## LaAuO (space group R-3m)
r2SCAN results
volume: 21.3 Å3/atom

## Au3 P1 Sr2 (space group Pmm2, no. 25)
r2SCAN results
volume: 24.6 Å3/atom

## Ag2 Y1 Zn5 (space group Immm, no. 71)
r2SCAN results
volume: 17.6 Å3/atom

## Gd1 I6 K1 Rb2 (space group C2, no. 5)
r2SCAN+rVV10 results
volume: 48.6 Å3/atom

## Ra4YIr3O12 (space group R-3m)
r2SCAN results
volume: 15.2 Å3/atom

## Ga1 In4 Mg1 (space group Pmmm, no. 47)
r2SCAN results
volume: 24.0 Å3/atom

## Au1 Mg1 Zn4 (space group F-43m, no. 216)
r2SCAN results
volume: 15.2 Å3/atom

## Rb1 Se4 Si1 Tm1 (space group P2$_1$/m, no. 11)
r2SCAN+rVV10 results
volume: 27.9 Å3/atom